DFT-r2SCAN predicts that CoBeNa2O4 (space group Pc, monoclinic) has a maximum altermagnetic splitting ΔE_max of 0.15 eV, an average AM spin splitting of 0.027 eV and an energy gain of the most stable altermagnetic configuration over the lowest non-altermagnetic one of 2.5 meV per magnetic atom.
r2SCAN+U gives Mn2NiLi3F12 (space group I4_1md, tetragonal) a maximum altermagnetic splitting ΔE_max of 0.30 eV, an average AM spin splitting of 0.117 eV and an energy gain of the most stable altermagnetic configuration over the lowest non-altermagnetic one of 0.3 meV per magnetic atom.